Relaxed structures from a DFT study of interstitial H near the interface of SiO2 on Si0.75Ge0.25(110) strained to Si

They can include metastable forms and reference structures, such as a clean host or a free molecule. Learned potentials proposed many of the starting structures, and made any amorphous part.

A periodic cell (Ge24H7O73Si128, net moment 1 μB), relaxed in r2SCAN:
232
Lattice="10.8886 0 0 0 11.5491 0 -0.1192 0.8476 31.2664" pbc="T T T"
Si 1.509 4.09 0.55
Si 1.499 0.325 0.616
Si 7.937 2.159 0.631
Si 7.97 6.078 0.644
Si 1.468 7.9 0.645
Si 2.861 6.033 0.679
Si 2.731 9.883 0.697
Si 6.635 0.214 0.842
Si 2.905 2.203 0.775
Si 6.688 4.133 0.837
Si 6.719 8.038 0.846
Si 8.082 9.938 0.804
Si 0.01 0.303 2.5
Si 9.5 2.2 2.45
Si 0.024 4.118 2.455
Si 9.505 6.024 2.464
Ge 0.022 7.952 2.563
Si 9.546 9.925 2.618
Si 4.033 6.047 2.708
Si 3.993 9.905 2.686
Si 5.356 0.245 2.775
Si 4.055 2.179 2.785
Ge 5.407 4.122 2.807
Ge 5.398 7.995 2.79
Si 1.246 0.27 4.534
Si 8.167 2.192 4.458
Si 1.293 4.157 4.484
Si 8.209 6.043 4.487
Si 6.793 0.287 4.608
Ge 2.621 2.197 4.639
Si 2.673 6.045 4.596
Si 1.307 7.944 4.6
Ge 2.651 9.902 4.627
Ge 8.192 9.902 4.596
Si 6.865 4.128 4.651
Si 6.832 7.945 4.661
Si 10.859 0.245 6.499
Si 5.466 0.256 6.55
Ge 9.474 2.169 6.47
Ge -0.012 4.148 6.485
Si 5.478 4.143 6.545
Si 4.089 6.041 6.493
Si 9.507 6.086 6.455
Si -0.017 7.979 6.54
Ge 4.086 2.206 6.581
Si 5.441 7.97 6.554
Si 4.09 9.898 6.551
Si 9.522 9.889 6.57
Ge 8.134 6.061 8.409
Ge 1.355 0.268 8.458
Si 6.801 0.264 8.478
Si 2.713 2.219 8.521
Si 8.134 2.188 8.457
Si 1.346 4.104 8.467
Si 6.784 4.102 8.48
Ge 2.727 6.048 8.46
Si 1.349 7.996 8.464
Si 6.76 8.005 8.501
Si 2.749 9.875 8.489
Si 8.156 9.898 8.485
Si 9.498 2.186 10.381
Si -0.002 4.082 10.393
Ge 5.428 4.124 10.445
Si 4.088 6.084 10.413
Ge 9.558 6.061 10.38
Si 0.028 8.02 10.416
Si 5.44 7.987 10.447
Si 9.526 9.902 10.399
Si -0.022 11.821 10.424
Ge 5.422 11.816 10.436
Si 4.027 2.2 10.452
Si 4.049 9.866 10.457
Si 8.15 2.196 12.315
Si 1.334 4.093 12.33
Ge 2.681 6.06 12.329
Si 1.357 11.808 12.345
Si 2.698 2.185 12.381
Si 6.796 4.095 12.396
Ge 8.149 6.051 12.362
Si 1.323 8.023 12.389
Si 6.765 7.994 12.39
Si 2.722 9.903 12.406
Ge 8.18 9.903 12.373
Si 6.792 11.837 12.395
Si 4.076 2.172 14.292
Ge 9.536 2.228 14.253
Si 5.442 4.074 14.315
Si 0.043 4.156 14.284
Ge 4.107 6.061 14.297
Si 9.563 6.059 14.271
Si -0.018 7.987 14.331
Si 5.429 8.021 14.323
Ge 0.03 11.792 14.334
Si 5.435 11.824 14.319
Si 4.045 9.919 14.379
Si 9.5 9.877 14.366
Si 1.499 4.13 16.149
Si 6.764 4.085 16.248
Ge 8.121 6.031 16.158
Si 8.083 9.881 16.246
Si 2.804 2.186 16.254
Ge 8.213 2.179 16.276
Si 2.773 6.077 16.255
Ge 1.309 7.983 16.341
Si 6.719 7.966 16.276
Si 6.761 11.807 16.261
Si 1.367 11.874 16.322
Si 2.699 9.934 16.356
Si 9.54 5.955 18.039
Si 0.223 4.22 18.06
Si 4.136 2.218 18.209
Si 9.692 2.348 18.177
Si 5.484 4.147 18.225
Si 4.108 6.069 18.186
Si 10.683 7.989 18.237
Si 9.429 9.983 18.154
Si -0.023 11.832 18.245
Si 5.446 11.796 18.22
Si 3.948 9.994 18.37
Si 5.518 8.127 18.457
H 6.603 9.193 18.55
O 8.614 5.525 19.343
H 3.206 2.219 19.379
O 8.676 2.776 19.407
O 1.098 4.387 19.465
O 3.143 6.061 19.515
O 6.424 11.683 19.541
O 6.416 4.103 19.587
O 8.627 10.159 19.587
O 0.838 11.621 19.635
O 3.08 10.275 19.751
Si 7.991 4.15 19.939
O 5.906 7.42 19.942
Si 1.967 5.392 20.402
Si 0.278 7.939 20.524
Si 7.431 10.804 20.455
Si 1.742 10.674 20.591
O 1.062 6.59 20.998
O 1.022 9.293 21.019
H 9.836 7.916 21.159
O 6.688 9.598 21.241
Si 6.053 8.113 21.388
O 8.275 4.173 21.503
O 8.045 11.846 21.528
O 2.571 4.561 21.636
O 1.975 11.483 21.96
O 4.59 8.288 22.072
O 6.908 7.167 22.407
O 3.098 2.136 22.579
O 4.984 3.998 22.579
Si 3.385 3.722 22.726
Si 7.692 0.824 23.01
O 6.61 2.015 23.006
Si 8.737 4.616 22.965
O 9.177 6.181 23.057
Si 2.1 1.005 23.163
O 9.984 3.728 23.451
Si 8.068 7.267 23.544
O 0.718 1.7 23.64
Si 6.1 3.417 23.612
Si 4.418 8.374 23.675
O 8.38 8.863 23.695
O 9.039 1.278 23.753
O 7.003 11.17 23.809
O 7.393 4.362 23.854
O 3.158 9.29 24.053
Si 10.213 2.293 24.172
O 2.954 4.091 24.256
O 4.114 6.882 24.251
O 5.786 8.961 24.328
Si 7.21 9.726 24.455
O 2.708 11.812 24.475
H 0.329 9.314 24.935
O 0.768 10.166 24.901
O 5.344 3.274 25.049
Si 2.373 10.32 25.024
O 7.8 6.843 25.101
Si 3.898 3.812 25.554
O 10.117 2.532 25.78
Si 3.597 6.699 25.777
O 1.99 6.933 25.863
O 7.601 9.953 26.007
O 10.283 7.177 26.129
O 4.008 5.235 26.331
Si 8.814 6.482 26.312
O 9.092 4.89 26.353
H 6.64 0.722 26.523
O 3.248 2.693 26.504
O 4.328 7.856 26.622
O 2.865 10.078 26.555
Si 0.795 7.04 26.94
Si 9.469 3.436 26.955
Si 6.762 10.907 27.033
O 5.316 10.26 27.239
Si 4.053 9.29 27.322
O 8.127 2.805 27.62
O 8.158 7.052 27.667
O 1.377 1.319 27.787
Si 2.651 2.295 27.938
O 0.84 5.777 27.921
O 1.018 8.325 27.882
O 10.484 3.57 28.213
O 7.48 10.909 28.482
O 9.871 12.047 28.555
O 2.18 3.647 28.706
O 9.688 9.445 28.709
O 3.743 1.5 28.835
Si 0.786 4.461 28.832
O 7.383 4.96 28.93
O 3.834 8.894 28.881
Si 7.456 3.361 28.987
Si 7.429 6.558 29.011
Si 0.546 12.14 28.961
O 5.933 2.85 29.072
O 5.922 7.158 29.088
Si 0.363 9.197 29.057
O 1.117 10.631 29.135
Si 8.945 10.83 29.105
Si 4.803 2.072 29.912
Si 4.765 7.993 29.862
O 8.313 2.913 30.303
O 8.322 6.986 30.307
O 0.674 1.351 30.389
O 0.543 4.847 30.384
O 0.485 8.517 30.516
O 3.793 6.97 30.662
O 8.893 10.912 30.714
O 5.519 0.91 30.778
H 3.56 10.752 30.827
O 4.001 3.059 30.912
O 5.515 9.006 30.872
H 5.596 5.031 30.985

A periodic cell (Ge24H7O73Si128, net moment 1 μB), relaxed in r2SCAN:
232
Lattice="10.8886 0 0 0 11.5491 0 -0.1192 0.8476 31.2664" pbc="T T T"
Si 1.508 4.109 0.55
Si 1.488 0.33 0.625
Si 7.93 2.166 0.637
Si 7.965 6.083 0.635
Si 2.862 6.048 0.684
Si 1.46 7.908 0.661
Si 2.723 9.89 0.709
Si 2.896 2.211 0.773
Si 6.681 4.14 0.84
Si 6.711 8.041 0.847
Si 8.073 9.94 0.814
Si 6.63 0.22 0.857
Si 0.003 0.31 2.511
Si 9.494 2.208 2.458
Si 0.018 4.127 2.459
Si 9.494 6.03 2.467
Ge 0.013 7.957 2.578
Si 9.539 9.931 2.627
Si 4.028 6.054 2.717
Si 3.987 9.911 2.697
Si 5.345 0.255 2.785
Si 4.041 2.188 2.789
Ge 5.4 4.128 2.814
Ge 5.394 8.001 2.798
Si 1.237 0.276 4.546
Si 8.16 2.199 4.468
Si 1.283 4.164 4.493
Si 8.199 6.048 4.496
Si 6.783 0.295 4.62
Ge 2.612 2.204 4.648
Si 2.666 6.051 4.607
Si 1.298 7.948 4.615
Ge 2.643 9.907 4.639
Ge 8.182 9.909 4.606
Si 6.855 4.134 4.661
Si 6.823 7.951 4.675
Si 10.849 0.249 6.513
Ge 9.465 2.174 6.483
Ge -0.022 4.155 6.498
Si 4.079 6.046 6.509
Si 9.495 6.092 6.467
Si 5.457 0.262 6.563
Ge 4.074 2.212 6.593
Si 5.469 4.148 6.559
Si 5.432 7.975 6.574
Si 10.861 7.984 6.553
Si 4.081 9.903 6.566
Si 9.51 9.894 6.583
Ge 8.123 6.065 8.425
Ge 1.343 0.27 8.473
Si 6.789 0.269 8.493
Si 2.7 2.224 8.532
Si 8.125 2.193 8.471
Si 1.334 4.11 8.483
Si 6.774 4.105 8.496
Ge 2.716 6.053 8.478
Si 1.337 7.999 8.479
Si 6.747 8.008 8.529
Si 2.737 9.878 8.504
Si 8.144 9.901 8.5
Si 9.49 2.19 10.397
Si -0.011 4.089 10.413
Si 4.075 6.087 10.436
Ge 9.544 6.066 10.399
Si 0.019 8.022 10.434
Si 9.513 9.902 10.416
Si -0.034 11.821 10.441
Ge 5.405 11.817 10.449
Si 4.011 2.204 10.465
Ge 5.416 4.127 10.462
Si 5.428 7.989 10.484
Si 4.034 9.865 10.474
Si 8.133 2.194 12.326
Si 2.68 2.189 12.394
Si 1.321 4.104 12.356
Si 6.783 4.097 12.415
Ge 2.679 6.067 12.362
Ge 8.136 6.055 12.384
Si 1.308 8.021 12.412
Si 6.744 7.992 12.442
Si 2.71 9.9 12.427
Ge 8.161 9.9 12.388
Si 1.346 11.806 12.362
Si 6.777 11.835 12.405
Si 4.065 2.173 14.296
Ge 9.52 2.219 14.258
Si 5.428 4.075 14.335
Si 0.009 4.152 14.301
Ge 4.097 6.068 14.348
Si 9.53 6.062 14.305
Ge 0.015 11.783 14.35
Si 5.422 11.824 14.328
Si -0.029 7.98 14.358
Si 5.434 8.031 14.411
Si 4.035 9.916 14.401
Si 9.487 9.868 14.374
Si 2.784 2.169 16.247
Si 1.459 4.093 16.157
Ge 8.083 6.048 16.194
Ge 8.203 2.197 16.28
Si 6.734 4.092 16.278
Si 2.716 6.038 16.281
Si 8.085 9.918 16.262
Si 6.756 11.833 16.266
Si 1.37 11.851 16.324
Ge 1.273 7.97 16.383
Si 6.708 8.019 16.41
Si 2.704 9.912 16.387
Si 9.516 5.848 18.046
Si 0.213 4.149 18.087
Si 4.096 2.18 18.207
Si 9.669 2.308 18.193
Si 4.026 5.994 18.223
Si 9.411 10.06 18.167
Si 5.443 11.806 18.219
Si 5.431 4.102 18.251
Si 10.492 7.969 18.339
Si 0.011 11.839 18.255
Si 5.293 7.944 18.376
Si 4.009 9.973 18.383
H 8.938 7.864 18.722
H 3.165 2.165 19.375
O 8.628 2.686 19.418
O 8.603 5.419 19.351
O 1.055 4.324 19.507
O 6.377 4.054 19.611
O 3.081 6.015 19.574
O 8.548 10.25 19.558
O 0.887 11.599 19.628
O 6.387 11.769 19.572
O 6.098 7.676 19.811
O 3.154 10.279 19.774
Si 7.955 4.063 19.956
Si 1.896 5.354 20.444
Si 7.413 10.919 20.482
Si 0.214 7.935 20.598
Si 1.791 10.649 20.584
O 0.967 6.548 21.012
O 1.093 9.247 20.969
Si 6.121 8.21 21.332
O 6.68 9.728 21.298
H 9.856 8.016 21.375
O 8.255 4.095 21.519
O 8.057 11.944 21.549
O 2.501 4.545 21.693
O 4.642 8.249 22.01
O 1.973 11.454 21.965
O 6.993 7.227 22.301
O 3.08 2.12 22.589
O 4.946 3.996 22.604
Si 3.348 3.706 22.755
Si 8.721 4.593 22.964
O 9.182 6.153 23.02
Si 7.682 0.849 23.053
O 6.58 2.018 23.067
Si 2.084 0.984 23.163
O 9.968 3.717 23.471
Si 8.106 7.277 23.495
O 0.696 1.676 23.636
Si 6.072 3.434 23.639
Si 4.455 8.35 23.617
O 8.429 8.87 23.679
O 9.015 1.284 23.826
O 7.011 11.159 23.809
O 7.367 4.384 23.851
O 3.22 9.299 23.994
Si 10.213 2.29 24.199
O 4.116 6.874 24.219
O 2.919 4.066 24.286
O 5.833 8.915 24.268
Si 7.238 9.709 24.435
O 2.688 11.794 24.477
O 0.79 10.085 24.825
H 0.37 9.223 24.853
Si 2.387 10.28 24.98
O 5.33 3.305 25.082
O 7.825 6.851 25.055
Si 3.875 3.821 25.582
O 10.15 2.545 25.807
Si 3.6 6.719 25.753
O 1.998 6.992 25.844
O 7.601 9.923 25.996
O 10.288 7.173 26.127
O 9.084 4.891 26.342
O 3.974 5.256 26.332
Si 8.812 6.485 26.29
H 6.695 0.718 26.499
O 3.242 2.7 26.538
O 2.853 10.035 26.519
O 4.367 7.863 26.587
Si 0.804 7.047 26.931
Si 9.471 3.449 26.966
Si 6.772 10.899 27.009
O 5.302 10.296 27.186
Si 4.067 9.29 27.29
O 8.13 2.809 27.624
O 8.139 7.047 27.642
O 1.365 1.318 27.805
O 0.888 5.758 27.876
O 1.008 8.31 27.906
Si 2.64 2.289 27.966
O 10.472 3.599 28.233
O 7.468 10.883 28.47
O 9.856 12.037 28.557
O 2.17 3.634 28.744
O 9.677 9.435 28.72
Si 0.793 4.477 28.834
O 3.734 1.49 28.856
O 7.373 4.96 28.926
O 3.854 8.902 28.851
Si 7.451 3.361 28.989
Si 7.423 6.559 28.998
Si 0.529 12.133 28.973
O 5.929 2.842 29.073
O 5.918 7.16 29.084
Si 0.352 9.191 29.072
O 1.105 10.625 29.141
Si 8.928 10.82 29.107
Si 4.802 2.069 29.922
Si 4.764 8.004 29.853
O 8.305 2.919 30.309
O 8.316 6.987 30.295
O 0.649 1.342 30.402
O 0.548 4.898 30.377
O 0.471 8.521 30.536
O 3.78 6.994 30.657
O 8.869 10.913 30.714
O 5.52 0.91 30.789
H 3.55 10.753 30.837
O 4.004 3.06 30.923
O 5.513 9.014 30.867
H 5.586 5.037 30.991

A periodic cell (Ge24H7O73Si128, net moment 1 μB), relaxed in r2SCAN:
232
Lattice="10.8886 0 0 0 11.5491 0 -0.1192 0.8476 31.2664" pbc="T T T"
Si 1.508 4.107 0.54
Si 1.491 0.33 0.612
Si 7.933 2.167 0.626
Si 7.969 6.083 0.623
Si 1.464 7.909 0.649
Si 2.864 6.048 0.669
Si 2.726 9.89 0.696
Si 6.634 0.219 0.844
Si 2.898 2.211 0.765
Si 6.683 4.141 0.829
Si 6.716 8.041 0.839
Si 8.078 9.941 0.8
Si 9.496 2.207 2.447
Si 0.005 0.308 2.499
Si 0.021 4.125 2.451
Si 9.497 6.028 2.456
Ge 0.016 7.955 2.564
Si 9.542 9.929 2.615
Si 4.029 6.051 2.703
Si 3.99 9.909 2.684
Si 5.348 0.252 2.773
Si 4.044 2.185 2.78
Ge 5.402 4.125 2.802
Ge 5.396 7.998 2.787
Si 1.238 0.272 4.535
Si 8.161 2.195 4.457
Si 1.285 4.16 4.485
Si 8.2 6.044 4.484
Si 6.784 0.291 4.608
Ge 2.613 2.2 4.638
Si 2.668 6.047 4.595
Si 1.299 7.944 4.601
Ge 2.644 9.902 4.625
Ge 8.183 9.905 4.594
Si 6.855 4.129 4.651
Si 6.824 7.946 4.664
Si 10.849 0.243 6.501
Ge 9.465 2.168 6.473
Ge -0.022 4.149 6.489
Si 5.469 4.142 6.549
Si 4.08 6.04 6.497
Si 9.494 6.085 6.456
Si 10.861 7.977 6.538
Si 5.457 0.256 6.551
Ge 4.074 2.206 6.583
Si 5.433 7.969 6.562
Si 4.081 9.897 6.551
Si 9.509 9.887 6.572
Ge 8.121 6.057 8.414
Ge 1.342 0.261 8.461
Si 6.788 0.262 8.483
Si 2.698 2.215 8.522
Si 8.124 2.185 8.462
Si 1.334 4.103 8.474
Si 6.772 4.097 8.487
Ge 2.716 6.045 8.466
Si 1.336 7.991 8.461
Si 6.745 8 8.518
Si 2.737 9.87 8.487
Si 8.142 9.893 8.491
Si 9.493 2.182 10.386
Si -0.011 4.081 10.406
Si 4.073 6.076 10.426
Ge 9.543 6.056 10.387
Si 0.018 8.013 10.414
Si 9.51 9.892 10.407
Si -0.036 11.811 10.429
Ge 5.402 11.808 10.438
Si 4.005 2.193 10.457
Ge 5.412 4.114 10.454
Si 5.424 7.979 10.473
Si 4.03 9.855 10.457
Si 8.138 2.184 12.313
Si 2.672 2.175 12.386
Si 1.315 4.092 12.356
Si 6.78 4.079 12.408
Ge 8.126 6.041 12.368
Ge 2.678 6.053 12.354
Si 1.307 8.009 12.386
Si 6.739 7.982 12.43
Si 2.708 9.891 12.408
Ge 8.155 9.889 12.38
Si 1.339 11.793 12.353
Si 6.778 11.832 12.391
Si 4.047 2.159 14.295
Ge 9.511 2.202 14.257
Si -0.003 4.138 14.303
Si 5.425 4.05 14.332
Ge 4.109 6.049 14.332
Si 9.513 6.042 14.291
Si -0.046 7.957 14.316
Ge 0.009 11.768 14.344
Si 5.431 11.825 14.316
Si 5.426 8.029 14.394
Si 4.044 9.925 14.372
Si 9.482 9.853 14.367
Si 2.745 2.143 16.239
Si 1.428 4.082 16.178
Ge 8.036 6.036 16.158
Ge 8.208 2.181 16.29
Si 6.718 4.059 16.287
Si 2.747 5.988 16.27
Ge 1.348 7.938 16.273
Si 8.095 9.895 16.268
Si 1.345 11.816 16.331
Si 6.754 11.809 16.262
Si 6.689 8.019 16.398
Si 2.716 9.902 16.356
Si 0.183 4.198 18.122
Si 9.361 5.763 18.066
Si 4.061 2.128 18.19
Si 9.672 2.326 18.212
Si 4.049 5.962 18.218
Si 9.431 10.082 18.169
Si 5.424 11.759 18.207
Si 5.401 4.033 18.263
Si 0.227 8.494 18.289
Si 0.001 11.867 18.284
H 9.832 7.188 18.392
Si 5.279 7.933 18.37
Si 3.958 9.943 18.39
O 8.393 5.335 19.311
H 3.137 2.12 19.365
O 8.597 2.627 19.431
O 1.037 4.372 19.535
O 6.407 11.716 19.531
O 3.114 5.998 19.573
O 8.536 10.131 19.56
O 6.281 3.888 19.667
O 0.846 11.623 19.682
O 6.089 7.675 19.805
O 3.104 10.259 19.782
Si 7.863 3.962 19.984
Si 1.918 5.383 20.454
Si 7.42 10.872 20.462
Si 0.333 8.024 20.558
Si 1.777 10.687 20.63
O 1.022 6.615 20.995
H 9.837 7.984 21.068
O 1.066 9.333 21.183
Si 6.1 8.201 21.329
O 6.664 9.718 21.308
O 8.246 4.058 21.525
O 8.059 11.923 21.509
O 2.51 4.582 21.713
O 4.619 8.247 22.001
O 2.043 11.541 21.963
O 6.968 7.217 22.301
O 3.131 2.174 22.636
O 4.975 4.047 22.615
Si 3.377 3.762 22.776
Si 7.701 0.859 23.009
O 6.594 2.03 23.035
Si 8.73 4.596 22.953
O 9.175 6.163 22.973
Si 2.128 1.034 23.186
O 9.997 3.749 23.46
Si 8.101 7.279 23.475
Si 6.093 3.44 23.635
Si 4.448 8.366 23.611
O 8.425 8.871 23.648
O 0.734 1.717 23.65
O 9.048 1.311 23.751
O 7.045 11.18 23.796
O 7.394 4.38 23.862
O 3.214 9.315 23.993
Si 10.23 2.313 24.178
O 4.125 6.891 24.22
O 5.83 8.945 24.241
O 2.949 4.128 24.304
Si 7.244 9.721 24.41
O 2.717 11.821 24.493
H 0.379 9.264 24.806
O 0.796 10.127 24.828
O 7.842 6.854 25.037
Si 2.396 10.306 24.982
O 5.347 3.297 25.075
Si 3.906 3.842 25.591
O 10.131 2.544 25.787
Si 3.625 6.729 25.758
O 2.019 6.978 25.854
O 7.602 9.921 25.974
O 10.302 7.174 26.116
O 9.09 4.897 26.334
O 4.032 5.275 26.345
Si 8.824 6.491 26.278
H 6.721 0.723 26.477
O 3.255 2.723 26.537
O 2.857 10.049 26.519
O 4.384 7.885 26.579
Si 0.815 7.047 26.927
Si 9.469 3.451 26.953
Si 6.784 10.905 26.99
O 5.306 10.32 27.174
Si 4.076 9.309 27.284
O 8.128 2.814 27.613
O 8.144 7.054 27.627
O 1.372 1.325 27.79
O 0.881 5.763 27.88
O 1.02 8.314 27.895
Si 2.646 2.298 27.957
O 10.475 3.593 28.217
O 7.479 10.883 28.45
O 9.864 12.041 28.543
O 2.171 3.639 28.74
O 9.687 9.438 28.705
O 3.737 1.495 28.847
Si 0.789 4.476 28.828
O 3.864 8.916 28.844
O 7.377 4.967 28.913
Si 7.452 3.368 28.979
Si 7.428 6.566 28.984
Si 0.537 12.138 28.957
O 5.929 2.851 29.065
O 5.924 7.168 29.072
Si 0.361 9.196 29.058
O 1.113 10.631 29.126
Si 8.937 10.822 29.092
Si 4.769 8.009 29.843
Si 4.805 2.073 29.913
O 8.307 2.924 30.297
O 8.32 6.992 30.283
O 0.656 1.346 30.388
O 0.54 4.889 30.373
O 0.477 8.526 30.523
O 3.782 6.997 30.64
O 8.872 10.914 30.699
O 5.525 0.911 30.776
H 3.553 10.754 30.824
O 4.007 3.06 30.916
O 5.517 9.015 30.861
H 5.588 5.038 30.979

A periodic cell (Ge24H7O73Si128, charge -1), relaxed in r2SCAN:
232
Lattice="10.8886 0 0 0 11.5491 0 -0.1192 0.8476 31.2664" pbc="T T T"
Si 1.506 4.091 0.547
Si 1.498 0.322 0.617
Si 7.939 2.158 0.63
Si 7.973 6.075 0.632
Si 1.465 7.898 0.645
Si 2.86 6.032 0.682
Si 2.731 9.88 0.699
Si 6.636 0.213 0.849
Si 2.903 2.203 0.774
Si 6.689 4.132 0.834
Si 6.721 8.034 0.842
Si 8.082 9.936 0.804
Si 0.012 0.299 2.501
Si 9.501 2.197 2.45
Si 0.024 4.115 2.455
Si 9.503 6.021 2.458
Ge 0.023 7.948 2.565
Si 9.546 9.921 2.617
Si 4.031 6.044 2.711
Si 3.994 9.901 2.688
Si 5.354 0.244 2.777
Si 4.051 2.178 2.785
Ge 5.407 4.119 2.805
Ge 5.401 7.991 2.788
Si 1.246 0.265 4.537
Si 8.168 2.188 4.46
Si 1.292 4.153 4.486
Si 8.209 6.038 4.485
Si 6.792 0.283 4.611
Ge 2.621 2.193 4.643
Si 2.675 6.041 4.602
Si 1.307 7.939 4.604
Ge 2.653 9.896 4.631
Ge 8.192 9.898 4.596
Si 6.864 4.124 4.652
Si 6.831 7.94 4.663
Si 10.86 0.238 6.504
Ge 9.475 2.163 6.474
Ge -0.011 4.144 6.49
Si 5.479 4.138 6.549
Si 4.089 6.035 6.502
Si 9.505 6.081 6.455
Si -0.017 7.972 6.542
Si 5.467 0.25 6.555
Ge 4.086 2.201 6.586
Si 5.444 7.963 6.562
Si 4.091 9.89 6.557
Si 9.521 9.882 6.571
Ge 8.134 6.057 8.411
Ge 1.354 0.258 8.466
Si 6.801 0.255 8.483
Si 2.711 2.212 8.525
Si 8.134 2.182 8.461
Si 1.345 4.1 8.474
Si 6.785 4.096 8.485
Ge 2.731 6.042 8.474
Si 1.349 7.987 8.469
Si 6.756 7.998 8.516
Si 2.75 9.865 8.497
Si 8.156 9.887 8.486
Si 9.502 2.179 10.383
Si -0.001 4.08 10.402
Si 4.09 6.082 10.431
Ge 9.552 6.056 10.387
Si 0.031 8.01 10.423
Si 9.522 9.888 10.402
Si -0.024 11.809 10.433
Ge 5.419 11.801 10.438
Si 4.031 2.191 10.453
Ge 5.429 4.118 10.452
Si 5.453 7.979 10.478
Si 4.049 9.848 10.466
Si 8.144 2.181 12.31
Si 1.345 4.09 12.335
Si 1.367 11.79 12.347
Si 2.696 2.175 12.376
Si 6.801 4.088 12.403
Ge 2.703 6.057 12.364
Ge 8.136 6.059 12.363
Si 1.327 8.01 12.397
Si 2.734 9.886 12.425
Ge 8.164 9.873 12.366
Si 6.793 11.82 12.393
Si 6.722 7.983 12.463
Ge 9.534 2.203 14.24
Si 4.076 2.163 14.282
Si 0.028 4.134 14.272
Si 5.431 4.075 14.313
Si 9.557 6.043 14.264
Ge 4.16 6.107 14.323
Si -0.013 7.971 14.338
Si 9.5 9.861 14.345
Ge 0.034 11.771 14.333
Si 5.422 11.805 14.306
Si 4.085 9.865 14.378
Si 5.557 8.028 14.517
Si 1.467 4.09 16.139
Ge 8.125 6.008 16.143
Si 2.79 2.159 16.236
Si 6.762 4.08 16.235
Si 2.743 6.02 16.23
Si 8.122 9.94 16.236
Si 6.762 11.816 16.235
Ge 8.201 2.178 16.253
Ge 1.333 7.965 16.344
Si 1.371 11.838 16.326
Si 2.732 9.918 16.35
Si 6.941 8 16.755
Si 9.537 5.924 18.017
Si 0.193 4.182 18.058
H 7.791 7.935 18.097
Si 4.135 2.176 18.182
Si 9.673 2.317 18.153
Si 5.459 4.111 18.2
Si 4.016 5.969 18.184
Si 10.662 7.97 18.201
Si 9.442 9.985 18.151
Si 5.455 11.777 18.191
Si -0.011 11.818 18.262
Si 5.221 7.935 18.4
Si 3.983 9.969 18.38
O 8.62 5.489 19.332
H 3.208 2.178 19.356
O 8.64 2.736 19.379
O 1.021 4.288 19.505
O 6.433 11.719 19.523
O 6.395 4.099 19.571
O 3.102 5.899 19.556
O 8.578 10.154 19.559
O 0.862 11.643 19.656
O 3.122 10.315 19.764
Si 7.975 4.12 19.906
O 5.928 7.618 19.881
Si 1.885 5.311 20.42
Si 7.439 10.859 20.444
Si 0.27 7.927 20.479
Si 1.763 10.665 20.583
O 1.006 6.552 20.972
O 1.059 9.263 20.971
H 9.841 7.955 21.144
O 6.675 9.699 21.283
Si 6.046 8.211 21.358
O 8.264 4.131 21.477
O 8.069 11.899 21.515
O 2.449 4.513 21.702
O 1.958 11.439 21.989
O 4.583 8.333 22.062
O 6.9 7.229 22.355
O 3.087 2.103 22.609
O 4.924 4.001 22.576
Si 3.33 3.697 22.745
Si 8.71 4.62 22.925
Si 7.677 0.851 22.995
O 6.577 2.027 22.99
O 9.146 6.188 23.004
Si 2.068 0.981 23.17
O 9.957 3.752 23.455
Si 8.055 7.286 23.499
O 0.684 1.699 23.62
Si 6.067 3.432 23.587
Si 4.419 8.389 23.664
O 8.382 8.878 23.682
O 9.001 1.312 23.775
O 7.355 4.388 23.81
O 6.999 11.187 23.79
O 3.158 9.294 24.066
Si 10.195 2.314 24.165
O 4.116 6.893 24.237
O 2.921 4.066 24.283
O 5.787 8.973 24.323
Si 7.21 9.743 24.434
O 2.65 11.807 24.507
H 0.345 9.24 24.843
O 0.75 10.105 24.929
O 5.338 3.289 25.04
Si 2.352 10.304 25.037
O 7.8 6.851 25.062
Si 3.893 3.812 25.561
O 10.127 2.548 25.778
Si 3.592 6.706 25.761
O 1.984 6.947 25.847
O 7.598 9.972 25.99
O 10.275 7.168 26.119
O 9.067 4.891 26.342
O 3.998 5.244 26.323
Si 8.798 6.484 26.285
H 6.614 0.728 26.517
O 3.272 2.691 26.528
O 4.324 7.857 26.614
O 2.856 10.076 26.568
Si 9.462 3.443 26.949
Si 0.789 7.039 26.926
Si 6.754 10.912 27.022
O 5.315 10.252 27.238
Si 4.05 9.286 27.321
O 8.126 2.8 27.615
O 8.135 7.052 27.641
O 1.377 1.317 27.787
Si 2.652 2.29 27.949
O 0.854 5.769 27.898
O 1.004 8.314 27.882
O 10.473 3.583 28.211
O 7.479 10.918 28.467
O 9.871 12.046 28.549
O 2.173 3.641 28.714
O 9.68 9.444 28.707
Si 0.785 4.465 28.826
O 3.736 1.49 28.851
O 7.379 4.956 28.915
O 3.831 8.886 28.879
Si 7.452 3.357 28.982
Si 7.422 6.555 28.994
Si 0.545 12.135 28.959
O 5.929 2.843 29.067
O 5.914 7.15 29.079
Si 0.355 9.193 29.055
O 1.113 10.624 29.126
Si 8.939 10.832 29.099
Si 4.804 2.069 29.918
Si 4.763 7.988 29.861
O 8.308 2.913 30.298
O 8.318 6.983 30.288
O 0.672 1.344 30.387
O 0.543 4.862 30.376
O 0.479 8.517 30.516
O 3.793 6.967 30.664
O 8.883 10.916 30.706
O 5.523 0.909 30.78
H 3.556 10.748 30.826
O 4.004 3.061 30.914
O 5.521 9.002 30.862
H 5.602 5.026 30.978
